r²SCAN+rVV10 gives an m-HfO$_2$ ($\bar{1}$01) slab in vacuum (P21/c, 3 cation layers) (without adsorbed species) (remark: not checked against measurements; the film left that phase as it relaxed, and what it became depends on the search) an excess normal force per unit width per face along the 5.18 Å cell edge (positive in tension) of -2.88 N/m, a surface excess stress per side of the slab, at right angles to the 5.18 Å cell axis (negative if compressive) of 3.04 N/m and a magnitude of the excess shear stress per face along the 5.18 Å cell edge of 0.06 N/m.